| Formula | Space group | System | Method | Remark | Result |
|---|---|---|---|---|---|
| bare bixbyite-type Sc2O3(111) | - | top Sc atom (originally bonded to 5 O) carrying 1 CH3COO (the surface has 1 H on its O atoms), 1.67 nm² cell | r2SCAN+rVV10 | a state may be metastable | Bader partial charge on the scandium atom 2.12 e; total ligand charge by Bader partitioning -0.80 e; outward displacement of the Sc atom 0.14 angstrom; smallest bond length linking the scandium atom to the surface 2.02 angstrom; number of bonds still linking the Sc atom to the surface 5 |
| Si2CN4 | Aea2 | P_i defect | r2SCAN with HSE06 band edges | a lower state may be missing; a further charge may be stable; the carriers may be the host's own; a charge may not be stable | lowest stable net charge -3 e |
| diamond cubic Si | Fd-3m | C_Si-N_Si complex, net spin 1 μB at charge 0 and 0 μB at charge -1 | HISS | such values missed their lab check | Franck–Condon shift d_FC in charge state 0, from the geometry of charge state -1 0.16 eV; Huang–Rhys factor on the q = 0 potential energy surface, starting from the q = -1 structure 4.2; ħω_eff, charge state q = 0, along the 0/-1 configuration coordinate 38 meV; Franck–Condon shift d_FC in charge state -1, from the geometry of charge state 0 0.17 eV; Huang–Rhys factor on the q = -1 potential energy surface, starting from the q = 0 structure 4.1; ħω_eff, charge state q = -1, along the 0/-1 configuration coordinate 41 meV |
| Mo3Al | Pm-3n | Mo migration by the vacancy mechanism, self-diffusion | RPBE on r2SCAN geometries | not checked against measurements; an upper bound; activation energies built on it missed their lab check | activation energy for migration in three dimensions 3.25 eV |
| B- and P-doped silica glass with B:P:Si = 3:2:14 (simulated as Si28B6P4O75) | - | reaction P-O + H2S → P-SH + H-O of one molecule with one P-O bond, at one 1.57 Å bond picked for a low transition state and for a low product, with the attacked P bonded to 4 O, and the leaving O to 1 P and 1 Si at an angle of 151° to the bond, with the molecule beside it, before it reacts | r2SCAN+rVV10 | the glass is a bond-switching model | distance between the attacked P and the leaving O 1.56 angstrom; P(attacked)–S(molecule) distance 3.87 angstrom; interatomic distance between the reacting molecule's S and the migrating H 1.34 angstrom; distance of the transferred hydrogen atom from the leaving oxygen atom 4.95 angstrom |
| the reaction Ir(hfac)(CO)2* → Ir(CO)2* + hfac* on Ir(211) precovered with 5.5 H per nm² | - | 1.82 nm² cell, hfac: hexafluoroacetylacetonate | rev-vdW-DF2 | - | stretched Ir-O bond length in the TS geometry (bond breaking) 3.12 angstrom; ν_imag of the transition state (magnitude, slab frozen) 68 cm-1; q_ads(TS), net Bader charge -0.72 e; zero-point energy contribution to the forward activation barrier -0.02 eV |
| a-InGaZnO4 (cooling rate 3 K/ps) | - | O atom (bonded to 1 Ga and 3 Zn; 3.97 Å from the defect) at an O vacancy holding one H (charge +1; as H on metal; the missing O was bonded to 2 In and 2 Zn; nearest metals Zn at 1.9 Å, In at 2.0 Å, Zn at 2.3 Å, In at 2.4 Å and Ga at 3.4 Å) | DFT (r2SCAN) | not checked against measurements; a learned potential made the glass; without the cell's charged background, about 0.2 eV higher per unit of positive charge; with the core hole its sign may differ | initial-state O 1s core-level binding energy shift relative to the O average in the defect-free film 0.42 eV; initial-state contribution to the O 1s binding energy shift, referenced to the same atom with no defect present 0.09 eV |
| NiSi2 | Fm-3m | Na_i defect | PBEsol on r2SCAN geometries | not checked against measurements | heat of solution of Na from bulk sodium 3.24 eV |
| the reaction SiH3CH3* → SiH2CH3* + H* on Co/Si-terminated CoSi(100) precovered with 3.2 Me-amd per nm² | - | 1.56 nm² cell, Me-amd: N,N'-dimethylacetamidinate | optB88-vdW//rev-vdW-DF2 | the same calculation in rev-vdW-DF2 missed its lab check on clean surfaces' barriers; the layer has a lower arrangement that the search missed | apparent activation barrier, referenced to the gas-phase reactant 0.20 eV |
| B-Nb2O5 | - | Ar_i defect | hybrid DFT (HSE06) | this charge state isn't settled | distance between Ar and its nearest neighbor O in the -2 charge state 2.40 angstrom |
| HF2⁻-induced Ge–Ge cleavage of GeH2(GeH3)-GeH3 in water (cluster model for Ge) | - | no further explicit waters, etchant at 1 mol/L, direct path with no adduct | ωB97M-V/SMD//B3LYP-D4 | this method missed its lab check; the change with temperature is unreliable; with so few waters the barrier may be far off; ωB97M-V's barriers for Ge and SiGe are far above those from measured etch rates | overall free-energy barrier ΔG‡ (80 °C, largest climb from the reactants or any earlier minimum) 137.9 kJ/mol; log₁₀(k_TST/s⁻¹) per bond (80 °C, [etchant] = 1 M) -7.5 |
| α-Al2O3 | R-3c | Cl on O's site next to Zr on Al's site, charge +1, spin 1/2, about C1 symmetry, nucleus: Al with 6 O at 1.80 to 1.99 Å, 3.18 Å from the atom with the most spin | hybrid DFT (HSE06) | the isotropic part lacks core polarization | smallest-magnitude principal value of the ²⁷Al hyperfine tensor 13.7 MHz; intermediate-magnitude principal value of the ²⁷Al hyperfine tensor 14.7 MHz; aluminum-27 A-tensor principal value with the largest magnitude 16.6 MHz |
| amorphous In-Ga oxide (In:Ga = 1:5) | - | O atom (bonded to 3 Ga; 3.73 Å from the defect) at an O vacancy holding one H (charge +1; as H on metal; the missing O was bonded to 1 In and 2 Ga; nearest metals Ga at 1.9 Å, Ga at 2.1 Å, In at 2.2 Å, Ga at 3.6 Å and Ga at 3.6 Å) | LAK on r2SCAN geometries | such values missed their lab check; a learned potential made the glass | ¹⁷O quadrupolar coupling constant C_Q 4.99 MHz |
| regular O atom (as a self-trapping site) near the interface of amorphous Al2O3 on amorphous InGaZn4O7 | - | 3.0 Å into the amorphous Al2O3 from interface 1, at a site bonded to 2 Al, Fermi level at the VBM of amorphous InGaZn4O7 | HISS | one site in one model; not checked against measurements | ΔE_f for charge +1 relative to the neutral site as built -0.45 eV; ΔE_f for charge 0 relative to the neutral site as built 0.00 eV |
| Mo2N | I41/amd | Re migration by the interstitial mechanism | PBEsol on r2SCAN geometries | not checked against measurements; the host's order may not be its lowest; the perfect host can distort, which makes this less sure; a lower, disordered structure isn't counted | activation energy for migration in three dimensions 0.48 eV; highest saddle-point energy along the Re diffusion path relative to bulk Re 7.55 eV |
| bare Mo(110) | - | Si atom (bonded to 2 F, and to 3 Mo of the surface) of intact adsorbed SiF2, coverage 0.89 per nm² | r2SCAN on r2SCAN+rVV10 geometries | - | Bader effective charge of silicon in the ground state 1.25 e; Si Bader charge (core-hole state, incl. hole charge) 0.88 e; Bader electrons gained by the adsorbate upon core-hole creation (overestimates the charge transfer) 1.22 |
| hydrogen interstitial (H_i) in amorphous In-Ge oxide with In:Ge = 5:1 | - | - | DD-PBE0 | a learned potential made the glass; not checked against measurements; some of its traps are shallow in r2SCAN, and may ionise in a larger cell | inter-site SD of the energy change on going from the hydride to a hydroxyl beside two trapped electrons at net charge -1 0.43 eV |
| amorphous Ga-Zn-O with Ga:Zn = 1:2 | - | O atom (neighbours Ga at 1.86 Å (which has 4 O), Zn at 2.02 Å (3 O), Zn at 2.03 Å (5 O), Zn at 2.15 Å (4 O); 2.67 Å from the defect) at an O vacancy (charge 0; the missing O was bonded to 1 Ga and 3 Zn; nearest metals Zn at 1.5 Å, Ga at 1.7 Å, Zn at 2.2 Å, Zn at 2.2 Å and Zn at 3.3 Å), 1 eV broadening, energy scale calibrated to ZnO's measured peak | r2SCAN with a full core hole | not checked against measurements; a learned potential made the glass | O K-edge XANES peak height (absolute cross section, peak 1 of 3) 0.97 Mb; O K-edge absorption cross section at the 2nd of 3 peaks 1.03 Mb; O K-edge XANES intensity at the top of peak 3 of 3 (as a cross section) 0.85 Mb |
| amorphous In-Ga-O with In:Ga = 1:2 | - | O atom (bonded to 3 In and 1 Ga; 3.47 Å from the defect) at an O vacancy (charge 0; the missing O was bonded to 1 In and 2 Ga; nearest metals Ga at 1.2 Å, In at 2.2 Å, Ga at 2.6 Å, Ga at 2.8 Å and Ga at 3.5 Å) | DFT (r2SCAN) | such values missed their lab check; a learned potential made the glass | ¹⁷O quadrupolar coupling constant C_Q 2.14 MHz; EFG tensor asymmetry 0.62 |
| Co | P63/mmc | step along [-12-10] (that of faces tilted towards (0001)) on the (10-11) surface, unreconstructed, terrace ending in a close pair of planes, one layer high, from the vicinal (20-23) surface with terraces 10.0 Å wide, lowest-energy edge termination in PBEsol, whose least coordinated atom is Co with 7 neighbours, mean over the Co atoms with 8 neighbours within 2.92 Å | DFT-PBEsol | - | displacement u_⊥ from the bulk lattice site (normal to the vicinal plane, positive outwards) -0.04 angstrom; average bond length change relative to bulk -0.9 %; centroid of the occupied d-projected DOS with respect to E_F -2.04 eV; magnetic moment on the atom 1.79 Bohr magnetons |
| clean (111) surface of aluminum | - | C atom (in C4H10AlO; bonded to 3 H and Al) of the adsorbed product of the step AlMe2(OiPr) → AlMe(OiPr)* + Me*, coverage 0.91 per nm² | r2SCAN ΔSCF on r2SCAN+rVV10 geometries | not checked against measurements; the product may have lower forms; the hole is probably overscreened in this small cell | ΔBE (C 1s, adsorbate-free surface WF added) vs. C bonded to 3 H and Al in the gas-phase DMAI monomer, AlMe2(OiPr) -1.53 eV; final-state (screening) part of the C 1s shift (relative to C bonded to 3 H and Al in gaseous AlMe2(OiPr), after adding the adsorbate-free surface's work function) -2.11 eV |
| an extra Bi atom in hydrogenated amorphous silicon nitride (SiN:H) with 20% H | - | mean over cells' lowest sites | PBEsol on r2SCAN geometries | not checked against measurements; the glass is a bond-switching model; the guest binds to a flaw of the glass in some cells; this method may prefer other sites | acceptor ionization energy (0/−1) 1.80 eV |
| atomic oxygen adsorbed on the Ru(10-15) surface with 1.8 preadsorbed acetylacetonate ligands per nm² | - | 1.69 nm² cell, acac: acetylacetonate | rev-vdW-DF2 | this method missed its lab check on clean surfaces | formation energy relative to H2O(g) and H2(g) -1.04 eV |
| the gas-phase ligand exchange Hf(CH3)3Cl + Al(CH3)3 → Hf(CH3)4 + Al(CH3)2Cl | - | - | collision-limit rate theory on r2SCAN-D4//ωB97X-D3(BJ) | not checked against measurements; no saddle was found, and the real rate may be far lower | upper limit to log₁₀ k at 100 °C (high-pressure limit, k in cm³ molecule⁻¹ s⁻¹) -15.6; upper limit to log₁₀ k at 200 °C (high-pressure limit, k in cm³ molecule⁻¹ s⁻¹) -14.2; upper limit to log₁₀ k at 300 °C (high-pressure limit, k in cm³ molecule⁻¹ s⁻¹) -13.3; upper limit to log₁₀ k at 400 °C (high-pressure limit, k in cm³ molecule⁻¹ s⁻¹) -12.7 |
| Rh | Fm-3m | cleavage through a sheet of Se on Rh sites in the (111) plane, 4.0 Se per nm² or 1 per 4 primitive cells of the plane, neutral cell, cut between atomic planes 2.19 Å apart | PBEsol on rescaled r2SCAN geometries | not checked against measurements; may be of another magnetic state | Griffith work of fracture after relaxation (both fracture surfaces together) 3.68 J/m^2 |
| 2H-MoS2 | - | C_S-Re_Mo complex, 2H polytype, at the measured lattice, charge +1, Cs symmetry, local vibrational mode: the highest of 3 | RPBE | - | harmonic frequency ω 622 cm-1 |
| adsorbed Al(C2H5)3 on the aluminum-terminated (110) surface of Al3Ti already bearing 5.0 C2H5 per square nanometer | - | 1.4 nm² cell | RPBE//rev-vdW-DF2 | the same calculation in rev-vdW-DF2 missed its lab check on clean surfaces; it may split as it lands | binding energy to the surface (negative if bound) 0.30 eV |
| Mn substituting for Sc at the coincidence interface of Al3Sc(111) with Ti-terminated TiN(111) | - | one solute atom per 0.87 nm², matched at 1:4 surface cells, rotated by 0°, TiN strained by -3.4% and -3.4% | RPBE | the same calculation in r2SCAN missed its lab check; an idealized interface, with no sites tried inside the TiN; the conductor would break within itself first | effect of solute on work of separation, per solute atom, Rice-Wang (positive = cohesion-enhancing, negative = embrittling), TiN-side fracture surface carrying the solute 2.04 eV |
| SrTiO3 in the perovskite structure with 1 Ca and 1 Hf substituting for Sr and Ti, respectively, per 8 f.u. | - | one quasi-random cell, stress-free, space group P1, pseudocubic axes a ≤ b ≤ c | DFT (LDA) | not checked against measurements | lattice parameter along the a axis 3.866 angstrom; lattice parameter b 3.871 angstrom; lattice parameter c 3.875 angstrom; volume per formula unit 57.98 Å³ |
| Ge(100)-(2×1), with one Br on each dimer atom | - | etch step (*Ge)GeBr3 + HCl(g) → *GeH + GeBr3Cl(g) (HCl breaking the last Ge-Ge back bond; once the site has reacted with 2 Br2), 1.28 nm² cell | r2SCAN+rVV10 | includes the strain of a crowded layer; may include the relief of strain in an etched pit; other bonds change too | change in outward dipole moment per cell after the reaction step and removal of any gaseous product, relative to the surface before the step 0.13 e Å |
| cubic Y2O3 | Ia-3 | V_O-V_Y complex, charge 0, spin 1/2, on the Y site with 6 O at a mean 2.28 Å, about C1 symmetry, nucleus: Y with 6 O at 2.19 to 2.32 Å, 2.28 Å from the atom with the most spin | DD-PBE0 on HSE06 geometries | this charge is never the stable one | site spin magnetisation (Voronoi-cell integration) -0.010 electrons |
| an O vacancy near the interface of amorphous La2O3 on amorphous HfO2 | - | 4.1 Å into the amorphous HfO2 from interface 2, at a site bonded to 3 Hf | hybrid DFT (HSE06) | one site in one model; shallow levels aren't counted; a nearby site is lower; a lower state of another sort isn't counted; a lower structure may be missing | preferred charge state for a Fermi level at the valence band top of amorphous La2O3 2 e; stable charge q with the Fermi energy at the amorphous La2O3 conduction-band edge -2 e |